Relaxed structures from a DFT study of Ga on Al's site near the interface of Al2O3 on GaN(0001)

They can include metastable forms and reference structures, such as a clean host or a free molecule. Learned potentials proposed many of the starting structures, and made any amorphous part.

A periodic cell (Al51Ga76H4N75O79, charge +1, net moment 1 μB), relaxed in r2SCAN:
285
Lattice="11.4785 0 0 -0.4415 11.47 0 -0.3313 -0.3754 23.6772" pbc="T T T"
N 0.795 10.098 0.029
N 8.746 2.454 0.131
N 2.535 4.012 0.078
N 10.951 4.786 0.111
N 7.865 5.5 0.085
N 6.545 0.163 0.248
N 0.349 1.692 0.189
N 4.741 6.272 0.178
N 1.684 7.069 0.246
N 6.962 8.553 0.152
N 3.908 9.377 0.179
N 10.051 7.843 0.284
N 9.156 10.895 0.283
N 5.627 3.223 0.407
Ga 2.164 2.2 0.717
Ga 2.539 10.629 0.742
Ga 5.145 1.392 0.758
Ga 10.492 3.007 0.774
Ga 7.453 3.751 0.78
Ga 4.261 4.527 0.819
Ga 1.217 5.252 0.798
Ga 9.603 6.025 0.813
Ga 6.547 6.765 0.794
Ga 3.474 7.594 0.823
Ga 0.346 8.368 0.832
Ga 5.671 9.817 0.838
Ga 10.967 11.341 0.8
Ga 8.305 0.725 0.874
Ga 8.686 9.087 0.887
N 5.185 1.428 2.718
N 2.117 2.208 2.679
N 10.508 2.975 2.723
N 7.419 3.737 2.739
N 1.228 5.267 2.737
N 6.532 6.79 2.743
N 2.541 10.629 2.704
N 10.956 11.379 2.739
N 8.29 0.694 2.793
N 4.301 4.503 2.758
N 9.618 6.023 2.755
N 3.438 7.571 2.756
N 0.356 8.336 2.763
N 8.725 9.094 2.807
N 5.65 9.856 2.769
Ga 6.52 0.173 3.401
Ga 3.419 0.933 3.372
Ga 0.356 1.699 3.368
Ga 8.747 2.476 3.407
Ga 5.643 3.218 3.363
Ga 2.535 3.98 3.385
Ga 10.944 4.754 3.396
Ga 7.851 5.52 3.393
Ga 4.763 6.294 3.385
Ga 1.672 7.049 3.397
Ga 10.063 7.812 3.398
Ga 6.96 8.574 3.419
Ga 3.868 9.365 3.382
Ga 0.797 10.115 3.406
Ga 9.185 10.883 3.409
N 6.52 0.181 5.337
N 3.421 0.937 5.318
N 0.347 1.694 5.32
N 8.743 2.467 5.349
N 5.644 3.225 5.31
N 2.536 3.985 5.331
N 10.942 4.751 5.343
N 7.85 5.522 5.331
N 4.759 6.295 5.325
N 1.662 7.044 5.338
N 10.062 7.81 5.342
N 3.866 9.36 5.327
N 0.784 10.107 5.344
N 6.966 8.591 5.354
N 9.184 10.882 5.351
Ga 4.314 4.502 5.939
Ga 11.39 -0.085 5.997
Ga 8.29 0.678 5.985
Ga 5.186 1.447 5.964
Ga 2.1 2.201 5.987
Ga 10.513 2.965 5.992
Ga 7.408 3.739 5.969
Ga 1.222 5.265 5.996
Ga 9.615 6.028 5.979
Ga 6.531 6.801 5.967
Ga 3.427 7.572 5.959
Ga 0.344 8.322 5.991
Ga 8.746 9.093 5.985
Ga 5.633 9.869 5.977
Ga 2.541 10.627 5.985
N -0.081 -0.097 7.946
N 8.287 0.668 7.93
N 5.172 1.45 7.903
N 2.093 2.199 7.94
N 10.517 2.954 7.944
N 7.411 3.74 7.913
N 4.313 4.512 7.875
N 9.606 6.022 7.922
N 6.539 6.818 7.902
N 3.421 7.576 7.899
N 0.344 8.312 7.939
N 8.761 9.091 7.929
N 5.628 9.885 7.918
N 2.529 10.627 7.926
N 1.214 5.263 7.959
Ga 8.736 2.452 8.549
Ga 5.63 3.232 8.514
Ga 2.568 3.981 8.54
Ga 4.764 6.306 8.488
Ga 6.975 8.62 8.526
Ga 3.859 9.362 8.545
Ga 6.504 0.206 8.577
Ga 3.421 0.929 8.584
Ga 0.342 1.665 8.625
Ga 10.904 4.75 8.584
Ga 7.84 5.531 8.563
Ga 1.674 7.058 8.579
Ga 10.063 7.791 8.589
Ga 0.783 10.083 8.611
Ga 9.19 10.879 8.587
N 5.624 3.25 10.441
N 4.774 6.329 10.403
N 6.471 0.261 10.529
N 3.393 0.922 10.535
N 8.739 2.454 10.483
N 2.598 3.978 10.495
N 7.809 5.536 10.521
N 10.065 7.758 10.537
N 6.982 8.67 10.454
N 3.848 9.373 10.478
N 9.207 10.888 10.53
N 0.334 1.631 10.61
N 10.876 4.747 10.555
N 1.693 7.031 10.557
N 0.791 10.019 10.569
Ga 7.391 3.721 11.04
Ga 1.225 5.219 11
Ga 10.477 2.929 11.134
Ga 4.374 4.568 11.055
Ga 6.501 6.87 11.07
Ga 3.483 7.588 11.091
Ga 8.766 9.111 11.096
Ga 5.623 9.924 11.068
Ga 8.274 0.672 11.185
Ga 5.117 1.532 11.19
Ga 2.11 2.212 11.166
Ga 0.335 8.239 11.248
Ga 2.529 10.604 11.19
Ga 9.534 6.025 11.264
Ga -0.519 11.27 11.294
H 8.318 0.621 12.718
O 1.131 5.026 12.833
O 6.568 7.386 12.833
O 7.321 3.355 12.862
O 4.822 4.825 12.876
O 3.867 7.503 12.893
O 9.063 8.961 12.924
O 5.311 9.994 12.879
O 4.684 2.02 12.972
O 1.828 2.431 12.997
O 10.417 3.004 13.071
O 9.038 6.143 13.118
O -0.26 10.703 13.089
O 2.543 10.814 13.065
O 0.225 7.854 13.151
Al 5.62 3.362 13.72
Al 8.123 7.669 13.655
Al 0.55 3.572 13.77
Al 5.279 8.382 13.801
Al 8.753 2.903 13.858
Al 4.03 6.054 13.918
Al 0.851 6.383 13.922
Al 4.134 10.884 13.943
Al 10.563 9.19 14.064
Al 1.131 11.126 14.28
Al 2.95 2.38 14.39
O 8.673 1.346 14.746
O -0.274 5.247 14.824
O 2.426 6.215 14.763
O 6.958 8.632 14.846
O 4.116 3.69 14.926
Al 9.365 5.751 14.879
O 5.57 0.466 14.961
O 4.233 9.419 14.975
O 3.097 0.719 15.144
O 5.077 6.859 15.066
O 9.678 7.636 15.096
O 0.435 0.775 15.168
O 6.645 2.99 15.206
O 8.987 4.031 15.151
O 0.72 9.622 15.227
O 9.446 10.248 15.215
O 1.421 3.123 15.312
Al 10.159 0.501 15.358
Al 7.04 1.188 15.56
O 7.556 5.975 15.592
Al 7.959 9.647 15.929
Al 6.503 7.325 16.109
Al 7.48 4.249 16.223
Al 4.528 0.836 16.438
Al 2.414 6.514 16.502
O 7.266 11.106 16.547
Al 0.643 2 16.573
Al 4.329 3.999 16.65
Al -0.154 5.095 16.623
Al 4.069 9.169 16.662
O 10.345 1.464 16.824
O 0.739 6.534 16.907
O 2.59 8.23 16.872
Al 0.973 9.107 16.886
O 9.729 5.839 16.96
Al 9.631 7.628 16.998
O 3.806 2.378 17.145
O 7.976 8.277 17.071
O 6.147 1.45 17.177
O 5.915 4.608 17.239
O 5.337 8.079 17.344
O 3.213 5.217 17.401
O 10.765 8.925 17.441
O 3.973 10.777 17.447
O 0.03 3.578 17.484
O 8.49 3.832 17.742
Al 9.55 2.468 18.003
Al 7.145 0.38 18.052
O 1.544 1.393 18.081
O 1.557 9.878 18.479
Al 3.13 2.269 18.749
Al 9.051 5.38 18.675
O 8.478 1.214 18.756
Al 5.888 4.725 19.022
O 9.695 7.24 19.007
Al 5.068 7.712 19.055
Al 10.253 9.308 19.121
Al 1.518 -0.021 19.219
O 5.897 10.835 19.248
O 2.13 3.666 19.324
Al 2.924 5.325 19.339
Al 4.082 10.683 19.341
O -0.639 11.036 19.324
O 4.817 3.322 19.445
Al 0.296 3.494 19.37
O 10.69 4.966 19.447
O 4.647 6.037 19.384
O 3.744 8.84 19.426
O 8.669 10.147 19.36
O 10.573 2.204 19.471
O 1.67 6.649 19.454
O 3.398 0.664 19.598
O 7.49 5.231 19.646
Al 1.94 8.456 19.642
Al 9.847 0.519 19.675
Al -0.201 6.678 19.811
O 6.483 8.13 19.943
Al 7.096 9.723 19.873
O 0.112 8.517 20.08
O 1.6 -0.244 21.141
Al 5.201 2.962 21.136
O 0.556 3.625 21.302
O 3.033 5.147 21.269
O 3.983 10.643 21.313
O 9.283 0.643 21.408
O 6.636 2.085 21.469
O 8.983 3.786 21.55
O 2.039 8.671 21.464
O 3.532 2.345 21.601
O 5.704 4.683 21.569
O 10.777 6.314 21.553
O 7.219 9.787 21.645
Al 3.202 0.488 21.675
Ga 7.579 5.109 21.705
O 8.021 6.974 21.718
O 4.821 7.633 21.745
O 10.024 9.282 21.735
Al 0.479 9.613 21.758
Al 8.307 2.118 21.926
Al 2.257 3.658 21.866
Al 10.611 4.509 21.901
Al 6.62 8.091 21.886
Al 4.449 5.893 21.994
Al 3.666 9.017 21.997
Al 9.638 7.54 22.134
Al 8.754 10.487 22.142
H 0 1.298 22.845
H 6.233 -0.228 22.904
H 1.348 6.723 22.902
N 3.102 0.524 23.652

A periodic cell (Al51Ga76H4N75O79), relaxed in r2SCAN:
285
Lattice="11.4785 0 0 -0.4415 11.47 0 -0.3313 -0.3754 23.6772" pbc="T T T"
N 0.798 10.092 0.041
N 8.739 2.454 0.114
N 2.527 4.008 0.082
N 10.957 4.788 0.127
N 7.865 5.499 0.079
N 6.539 0.174 0.237
N 0.336 1.69 0.192
N 4.747 6.267 0.172
N 6.96 8.559 0.157
N 3.904 9.368 0.193
N 1.686 7.065 0.256
N 10.053 7.836 0.299
N 9.155 10.889 0.287
Ga 5.159 1.485 0.678
Ga 2.159 2.196 0.704
Ga 7.352 3.725 0.686
Ga 2.546 10.631 0.749
Ga 10.474 3.009 0.77
Ga 4.315 4.468 0.754
Ga 1.228 5.245 0.806
Ga 9.594 6.011 0.816
Ga 6.546 6.762 0.781
Ga 3.481 7.577 0.824
Ga 0.349 8.363 0.841
Ga 5.667 9.832 0.833
Ga 10.967 11.339 0.8
Ga 8.3 0.73 0.857
Ga 8.685 9.084 0.888
N 5.186 1.443 2.668
N 2.113 2.204 2.675
N 10.503 2.974 2.723
N 7.397 3.729 2.681
N 4.308 4.492 2.717
N 1.229 5.265 2.747
N 6.531 6.789 2.737
N 2.542 10.625 2.713
N 10.955 11.376 2.742
N 8.289 0.693 2.783
N 9.615 6.017 2.761
N 3.438 7.565 2.76
N 0.357 8.333 2.774
N 8.724 9.091 2.811
N 5.649 9.857 2.768
Ga 3.433 0.939 3.346
Ga 5.64 3.216 3.338
Ga 6.508 0.187 3.373
Ga 0.354 1.699 3.361
Ga 8.729 2.485 3.376
Ga 2.55 3.977 3.364
Ga 10.945 4.749 3.392
Ga 7.841 5.5 3.365
Ga 4.763 6.274 3.363
Ga 1.674 7.045 3.399
Ga 10.061 7.806 3.397
Ga 6.957 8.571 3.411
Ga 3.87 9.359 3.377
Ga 0.797 10.115 3.407
Ga 9.181 10.885 3.402
N 6.518 0.181 5.321
N 3.424 0.935 5.305
N 0.348 1.692 5.319
N 8.741 2.469 5.331
N 5.644 3.223 5.297
N 2.541 3.982 5.322
N 10.944 4.747 5.344
N 7.849 5.515 5.316
N 4.76 6.289 5.315
N 1.665 7.04 5.345
N 10.063 7.806 5.345
N 3.867 9.355 5.327
N 0.785 10.105 5.349
N 9.185 10.88 5.349
N 6.967 8.587 5.352
Ga 4.316 4.498 5.93
Ga 11.391 -0.085 5.996
Ga 8.289 0.68 5.967
Ga 5.187 1.447 5.953
Ga 2.104 2.199 5.977
Ga 10.51 2.961 5.983
Ga 7.407 3.736 5.957
Ga 1.226 5.258 5.992
Ga 9.612 6.022 5.97
Ga 6.531 6.794 5.955
Ga 3.433 7.566 5.955
Ga 0.346 8.319 5.992
Ga 8.746 9.091 5.979
Ga 5.635 9.869 5.964
Ga 2.545 10.628 5.978
N 8.293 0.667 7.918
N 5.175 1.448 7.898
N 2.096 2.197 7.937
N 10.519 2.949 7.943
N 7.414 3.737 7.906
N 4.314 4.509 7.873
N 9.608 6.018 7.919
N 6.542 6.812 7.898
N 3.426 7.571 7.903
N 0.347 8.31 7.944
N 8.765 9.088 7.928
N 5.632 9.88 7.91
N 2.533 10.626 7.925
N -0.075 -0.098 7.95
N 1.217 5.257 7.961
Ga 8.738 2.449 8.545
Ga 5.635 3.231 8.508
Ga 2.572 3.976 8.543
Ga 4.769 6.298 8.491
Ga 6.978 8.615 8.519
Ga 3.864 9.361 8.542
Ga 6.511 0.202 8.56
Ga 3.423 0.929 8.585
Ga 0.349 1.666 8.63
Ga 10.905 4.746 8.582
Ga 7.843 5.526 8.561
Ga 1.678 7.054 8.578
Ga 10.066 7.785 8.588
Ga 0.79 10.081 8.614
Ga 9.194 10.878 8.582
N 5.631 3.251 10.435
N 4.781 6.32 10.412
N 6.485 0.251 10.508
N 3.399 0.923 10.539
N 8.741 2.45 10.482
N 2.602 3.974 10.503
N 7.814 5.532 10.523
N 10.069 7.751 10.541
N 6.988 8.665 10.45
N 3.854 9.374 10.48
N 9.216 10.885 10.527
N 0.345 1.633 10.624
N 10.876 4.742 10.556
N 1.698 7.028 10.561
N 0.801 10.017 10.577
Ga 1.226 5.214 11.003
Ga 10.476 2.926 11.143
Ga 7.393 3.717 11.05
Ga 4.377 4.557 11.069
Ga 6.51 6.868 11.073
Ga 3.49 7.587 11.088
Ga 8.773 9.108 11.094
Ga 5.632 9.923 11.064
Ga 8.279 0.667 11.181
Ga 5.142 1.521 11.175
Ga 2.122 2.21 11.197
Ga 2.538 10.608 11.205
Ga 9.536 6.018 11.276
Ga 0.339 8.235 11.253
Ga -0.511 11.269 11.299
H 8.312 0.611 12.714
O 1.107 5.027 12.835
O 6.584 7.387 12.836
O 7.317 3.364 12.873
O 4.781 4.785 12.909
O 3.884 7.511 12.889
O 9.075 8.963 12.922
O 5.333 10.002 12.878
O 4.771 1.947 12.951
O 1.837 2.449 13.033
O 10.4 3.002 13.081
O 9.035 6.131 13.134
O -0.249 10.708 13.094
O 2.556 10.83 13.086
O 0.225 7.852 13.16
Al 5.607 3.316 13.743
Al 8.142 7.673 13.664
Al 0.519 3.586 13.788
Al 5.296 8.389 13.807
Al 8.732 2.904 13.883
Al 4.033 6.069 13.915
Al 0.841 6.378 13.935
Al 4.162 10.902 13.941
Al 10.57 9.2 14.07
Al 1.135 11.133 14.302
Al 2.865 2.395 14.499
O 8.66 1.333 14.75
O -0.283 5.233 14.827
O 2.431 6.201 14.755
Al 9.344 5.736 14.913
O 6.966 8.625 14.854
O 5.546 0.472 15.007
O 4.123 3.608 14.985
O 4.251 9.426 14.973
O 5.082 6.862 15.064
O 9.649 7.627 15.1
O 3.061 0.738 15.202
O 0.429 0.781 15.175
O 6.652 2.979 15.223
O 8.975 4.02 15.18
O 0.715 9.62 15.229
O 9.445 10.248 15.216
O 1.378 3.14 15.346
Al 10.154 0.505 15.365
Al 7.031 1.178 15.589
O 7.53 5.946 15.653
Al 7.962 9.644 15.941
Al 6.502 7.322 16.127
Al 7.459 4.224 16.287
Al 4.507 0.844 16.492
Al 2.427 6.502 16.5
Al 0.638 1.984 16.626
Al -0.149 5.081 16.631
O 7.258 11.098 16.561
Al 4.338 3.969 16.715
Al 4.075 9.167 16.662
O 10.335 1.456 16.832
O 2.597 8.223 16.846
O 0.745 6.529 16.882
Al 0.977 9.088 16.886
O 9.734 5.829 16.956
Al 9.621 7.615 17.019
O 7.971 8.276 17.082
O 6.151 1.447 17.204
O 3.812 2.369 17.261
O 5.914 4.527 17.361
O 3.218 5.216 17.406
O 5.331 8.063 17.351
O 10.765 8.91 17.431
O 0.016 3.569 17.5
O 3.979 10.762 17.46
O 8.507 3.818 17.765
Al 9.556 2.456 18.024
Al 7.145 0.373 18.078
O 1.52 1.397 18.113
O 1.553 9.855 18.471
Al 9.058 5.363 18.688
O 8.496 1.187 18.761
Al 3.284 2.317 18.945
O 9.699 7.228 18.997
Al 5.066 7.683 19.063
Al 10.268 9.307 19.113
Al 1.532 -0.02 19.202
Al 5.876 4.638 19.193
O 2.134 3.68 19.344
O 5.903 10.806 19.255
O -0.63 11.024 19.303
Al 0.311 3.476 19.378
O 10.707 4.965 19.442
Al 2.918 5.326 19.368
O 4.634 6.017 19.412
O 3.742 8.82 19.427
O 8.681 10.123 19.365
Al 4.09 10.66 19.361
O 10.572 2.197 19.489
O 1.665 6.649 19.451
O 3.391 0.607 19.601
Al 9.866 0.505 19.681
O 4.797 3.259 19.652
O 7.521 5.221 19.668
Al 1.938 8.451 19.651
Al -0.201 6.671 19.816
O 6.483 8.11 19.945
Al 7.108 9.698 19.871
O 0.108 8.507 20.082
O 1.577 -0.275 21.139
O 6.728 2.082 21.348
O 0.543 3.62 21.308
O 3.021 5.151 21.302
O 3.975 10.627 21.33
O 9.33 0.627 21.414
Al 5.229 2.931 21.541
O 5.744 4.754 21.511
O 2.035 8.654 21.474
O 3.405 2.289 21.561
O 9.016 3.795 21.559
O 10.784 6.315 21.56
O 7.229 9.781 21.642
Al 3.162 0.462 21.678
Ga 7.611 5.123 21.701
O 8.037 6.993 21.724
O 4.822 7.646 21.751
O 10.036 9.276 21.752
Al 0.475 9.6 21.769
Al 8.346 2.115 21.9
Al 2.236 3.646 21.869
Al 10.623 4.513 21.92
Al 6.622 8.09 21.893
Al 4.455 5.904 21.985
Al 3.659 9.009 22.015
Al 8.763 10.479 22.146
Al 9.649 7.54 22.15
H -0.016 1.293 22.848
H 6.244 -0.232 22.893
H 1.351 6.716 22.912
N 3.092 0.513 23.655
N 5.262 2.865 23.657

A periodic cell (Al51Ga76H4N75O79, charge +1, net moment 1 μB), relaxed in r2SCAN:
285
Lattice="11.4785 0 0 -0.4415 11.47 0 -0.3313 -0.3754 23.6772" pbc="T T T"
N 0.796 10.096 0.039
N 8.736 2.46 0.111
N 2.525 4.012 0.075
N 10.953 4.793 0.121
N 7.862 5.503 0.076
N 6.536 0.179 0.233
N 0.334 1.694 0.187
N 4.745 6.27 0.169
N 6.958 8.564 0.155
N 3.902 9.372 0.188
N 1.683 7.069 0.252
N 10.05 7.841 0.298
N 9.152 10.894 0.284
Ga 5.155 1.49 0.667
Ga 2.157 2.201 0.692
Ga 7.348 3.73 0.676
Ga 4.311 4.472 0.744
Ga 2.543 10.635 0.739
Ga 8.297 0.735 0.847
Ga 10.472 3.015 0.759
Ga 1.226 5.248 0.794
Ga 9.591 6.016 0.807
Ga 6.543 6.766 0.772
Ga 3.479 7.581 0.813
Ga 0.347 8.367 0.832
Ga 5.664 9.837 0.823
Ga 10.965 11.343 0.79
Ga 8.682 9.09 0.88
N 5.184 1.446 2.664
N 2.112 2.207 2.669
N 10.502 2.978 2.717
N 7.397 3.733 2.677
N 4.307 4.495 2.712
N 1.228 5.268 2.741
N 6.53 6.792 2.733
N 2.541 10.627 2.708
N 10.954 11.38 2.738
N 8.287 0.697 2.778
N 9.615 6.021 2.756
N 3.437 7.568 2.754
N 0.356 8.336 2.77
N 8.724 9.095 2.807
N 5.648 9.86 2.763
Ga 3.432 0.94 3.337
Ga 5.64 3.218 3.328
Ga 6.508 0.19 3.364
Ga 0.354 1.702 3.353
Ga 8.729 2.488 3.367
Ga 2.549 3.979 3.355
Ga 10.945 4.752 3.384
Ga 7.842 5.502 3.356
Ga 4.762 6.276 3.354
Ga 1.674 7.047 3.39
Ga 10.061 7.809 3.387
Ga 6.957 8.574 3.402
Ga 3.869 9.361 3.368
Ga 0.797 10.117 3.398
Ga 9.181 10.888 3.393
N 6.518 0.185 5.315
N 3.423 0.939 5.3
N 0.347 1.696 5.314
N 8.741 2.473 5.324
N 5.643 3.227 5.291
N 2.539 3.986 5.316
N 10.943 4.751 5.339
N 7.849 5.519 5.31
N 4.758 6.293 5.309
N 1.663 7.044 5.34
N 10.062 7.81 5.339
N 6.966 8.591 5.345
N 3.865 9.359 5.321
N 0.783 10.108 5.344
N 9.185 10.884 5.343
Ga 5.184 1.451 5.946
Ga 4.313 4.503 5.924
Ga 6.529 6.799 5.949
Ga 11.389 -0.079 5.991
Ga 8.287 0.685 5.96
Ga 2.102 2.204 5.972
Ga 10.508 2.966 5.979
Ga 7.405 3.741 5.95
Ga 1.223 5.263 5.988
Ga 9.61 6.027 5.965
Ga 3.43 7.57 5.95
Ga 0.343 8.325 5.987
Ga 8.744 9.096 5.973
Ga 5.632 9.874 5.957
Ga 2.542 10.633 5.973
N -0.072 -0.095 7.945
N 8.295 0.669 7.911
N 5.176 1.45 7.89
N 2.097 2.2 7.931
N 10.521 2.951 7.938
N 7.417 3.739 7.898
N 4.315 4.511 7.866
N 9.609 6.02 7.913
N 6.543 6.814 7.891
N 3.427 7.573 7.896
N 0.348 8.312 7.938
N 8.767 9.091 7.921
N 5.633 9.882 7.902
N 2.533 10.629 7.919
N 1.218 5.259 7.956
Ga 8.741 2.45 8.544
Ga 5.638 3.232 8.504
Ga 2.574 3.977 8.544
Ga 4.772 6.299 8.489
Ga 6.981 8.615 8.518
Ga 3.866 9.361 8.54
Ga 6.514 0.202 8.556
Ga 3.426 0.929 8.584
Ga 0.351 1.667 8.633
Ga 10.907 4.747 8.583
Ga 7.846 5.527 8.561
Ga 1.679 7.054 8.578
Ga 10.068 7.786 8.589
Ga 0.792 10.081 8.616
Ga 9.197 10.878 8.581
N 5.633 3.255 10.425
N 4.783 6.322 10.407
N 6.989 8.669 10.444
N 6.489 0.252 10.497
N 3.401 0.925 10.533
N 8.743 2.451 10.477
N 2.603 3.976 10.499
N 7.816 5.535 10.517
N 10.07 7.753 10.537
N 3.854 9.376 10.474
N 9.221 10.886 10.522
N 0.347 1.635 10.622
N 10.876 4.745 10.551
N 1.699 7.03 10.555
N 0.802 10.018 10.574
Ga 1.225 5.218 11.006
Ga 10.476 2.93 11.149
Ga 7.393 3.721 11.05
Ga 4.378 4.559 11.071
Ga 6.511 6.872 11.077
Ga 3.489 7.59 11.09
Ga 8.772 9.112 11.098
Ga 5.631 9.927 11.066
Ga 8.28 0.671 11.181
Ga 5.146 1.524 11.17
Ga 2.124 2.214 11.205
Ga 2.537 10.612 11.209
Ga 9.535 6.022 11.283
Ga 0.339 8.238 11.26
Ga -0.51 11.273 11.305
H 8.313 0.598 12.712
O 1.106 5.034 12.832
O 6.588 7.396 12.833
O 4.784 1.945 12.938
O 7.319 3.364 12.866
O 4.786 4.788 12.904
O 3.888 7.515 12.883
O 9.078 8.966 12.919
O 5.33 10.01 12.874
O 1.837 2.457 13.034
O 10.398 3.008 13.077
O 9.036 6.134 13.131
O -0.248 10.712 13.091
O 2.553 10.832 13.081
O 0.227 7.854 13.155
Al 5.607 3.314 13.742
Al 8.145 7.678 13.67
Al 0.513 3.598 13.792
Al 5.298 8.398 13.81
Al 8.728 2.908 13.887
Al 4.039 6.072 13.913
Al 0.844 6.384 13.939
Al 4.158 10.913 13.942
Al 10.571 9.204 14.077
Al 1.136 11.136 14.308
Al 2.853 2.399 14.511
O 8.661 1.333 14.741
O 2.438 6.201 14.748
O -0.281 5.232 14.823
Al 9.346 5.74 14.915
O 6.966 8.633 14.851
O 5.548 0.481 15.003
O 4.123 3.607 14.977
O 4.251 9.435 14.969
O 5.085 6.869 15.059
O 9.648 7.631 15.094
O 3.064 0.735 15.192
O 0.429 0.782 15.181
O 6.659 2.984 15.215
O 8.976 4.025 15.179
O 0.71 9.616 15.223
O 9.443 10.254 15.214
O 1.373 3.144 15.347
Al 10.153 0.51 15.368
Al 7.034 1.182 15.587
O 7.532 5.954 15.646
Al 7.96 9.652 15.942
Al 6.504 7.329 16.127
Al 7.458 4.231 16.282
Al 4.511 0.849 16.491
Al 2.433 6.511 16.493
Al 0.632 1.994 16.631
Al -0.143 5.094 16.63
O 7.259 11.107 16.561
Al 4.334 3.973 16.709
Al 4.078 9.176 16.66
O 10.33 1.473 16.829
O 2.603 8.229 16.841
O 0.744 6.555 16.853
Al 0.973 9.076 16.881
O 9.737 5.834 16.952
Al 9.618 7.619 17.019
O 7.969 8.281 17.079
O 6.151 1.457 17.201
O 3.806 2.373 17.251
O 5.332 8.07 17.348
O 5.911 4.535 17.35
O 3.212 5.218 17.401
O 10.759 8.916 17.427
O 0.027 3.585 17.501
O 3.98 10.769 17.459
O 8.503 3.828 17.762
Al 9.545 2.462 18.026
Al 7.14 0.381 18.078
O 1.522 1.406 18.114
O 1.549 9.855 18.465
Al 9.056 5.369 18.687
O 8.491 1.192 18.763
Al 3.273 2.318 18.934
O 9.695 7.229 18.994
Al 5.065 7.688 19.06
Al 10.268 9.317 19.107
Al 1.531 -0.019 19.196
Al 5.872 4.643 19.181
O 2.132 3.685 19.349
O 5.902 10.812 19.253
O -0.631 11.033 19.296
Al 0.308 3.481 19.376
Al 2.913 5.332 19.363
O 4.63 6.022 19.408
O 1.657 6.654 19.44
O 3.74 8.824 19.429
O 8.681 10.129 19.369
Al 4.089 10.664 19.358
O 10.568 2.204 19.485
O 10.701 4.969 19.45
O 3.388 0.611 19.6
O 4.795 3.263 19.643
Al 1.935 8.455 19.646
Al 9.865 0.511 19.679
O 7.514 5.227 19.664
Al -0.206 6.677 19.816
O 6.481 8.115 19.943
Al 7.106 9.704 19.869
O 0.103 8.515 20.081
O 1.575 -0.272 21.136
O 6.723 2.082 21.348
O 0.538 3.62 21.308
O 3.014 5.16 21.299
O 3.975 10.632 21.329
O 9.33 0.634 21.414
Al 5.225 2.934 21.523
O 5.74 4.755 21.512
O 2.031 8.654 21.471
O 3.406 2.294 21.56
O 9.009 3.8 21.558
O 10.784 6.323 21.562
O 7.225 9.786 21.642
Al 3.16 0.466 21.667
Ga 7.606 5.127 21.689
O 8.033 6.996 21.724
O 4.821 7.65 21.751
O 10.034 9.281 21.755
Al 0.472 9.603 21.76
Al 8.342 2.119 21.892
Al 2.234 3.65 21.855
Al 10.619 4.519 21.907
Al 6.62 8.094 21.884
Al 4.452 5.908 21.977
Al 3.657 9.012 22.004
Al 9.646 7.546 22.146
Al 8.76 10.484 22.139
H -0.019 1.298 22.843
H 6.24 -0.227 22.889
H 1.349 6.721 22.908
N 3.089 0.517 23.651
N 5.26 2.868 23.657
